Within r²SCAN+rVV10, Li2MgBi [Fm-3m] is found to have a net spin moment of 0.00 μ_B/atom.

Hf2ZrTaB4 [Pm] was studied in r2SCAN, where its net spin moment equals 0.00 μ_B/atom.

BaPd4Sb4 [Cmcm] was studied in r2SCAN, where its net spin moment equals 0.00 μ_B/atom.

Within r²SCAN+rVV10, Cs2Zn3SiTe6 [C2/c] is found to have a net spin moment of 0.00 μ_B/atom.

Within r2SCAN, YSc2Zr2N5 [C2/m] is found to have a net spin moment of 0.00 μ_B/atom.

K2Mo3ReO12 [R-3m] was studied in r2SCAN, where its net spin moment equals 0.00 μ_B/atom.

Within r2SCAN, Nb4Mo2C5 [C2/m] is found to have a net spin moment of 0.00 μ_B/atom.

Within r²SCAN+U, PtVO4 [Pc] is found to have a net spin moment of 0.00 μ_B/atom.

Within r2SCAN, Ba2SiSb4 [Cm] is found to have a net spin moment of 0.00 μ_B/atom.

In6SnO7(OH)7 [P1] was studied in r2SCAN, where its net spin moment equals 0.00 μ_B/atom.

Within r²SCAN+D4, SeS (selenium monosulfide) [P3221] is found to have a net spin moment of 0.00 μ_B/atom.

BiSbTe3 [P2/m] was studied in r²SCAN+rVV10, where its net spin moment equals 0.00 μ_B/atom.